Computed values

According to r2SCAN on PBEsol geometries, interstitial O at the ⟨100⟩ edge dislocation in Mo (Im-3m) (Burgers vector ⟨100⟩, line along ⟨011⟩, glide plane (011), one defect per 8.9 Å of line) (remark: this method missed its lab check in other metals) has a defect–dislocation interaction energy, with attraction counted as positive of 3.35 eV.